First-principles data

Co1 Fe2 Ni2 (I4mm); MACE-MPA-0 (machine-learned potential); K$_0$: 166 GPa
Ni3Fe (Pmmn), +4.5% shear strain between [100] and [001]; DFT (r2SCAN); density of states N(E) averaged over approximately E$_F$ ± 0.2 eV: 0.706 states/eV per atom; degree of spin polarisation around E$_F$: -62.04 %; maximum site-projected spin moment: 3.047 Bohr magnetons [lab value: unstrained Ni3Fe (Pm-3m): ordered moment = 3 μB (for Fe, ordered alloy, approximate value, neutron scattering)]
Ga2AlAs3 (Cm); GFN1-xTB (tight binding); K$_0$: 58 GPa
InGa3AlP5 (R3m), +2.25% biaxial strain in the (0001) plane; DFT (r2SCAN) (remark: without LO-TO splitting); ω$_{max}$(Γ): 450 cm^-1
Mg3 P2 (P$\bar{3}$m1); DFT (PBEsol); K$_0$: 64 GPa
Hf2 N5 Ti2 V1 (C2/m), -1% biaxial strain in the (001) plane; DFT (PBE); theoretical band gap E$_g$: 0.00 eV
Br6 Na3 P1 (Fm$\bar{3}$m), at 1 GPa; DFT (PBE); mean atomic volume: 30.2 Å³/atom
Cr1 Se2 Ti1 (P$\bar{3}$m1); DFT (PBE) (remark: doubtful); unit-cell edge length a: 3.673 angstrom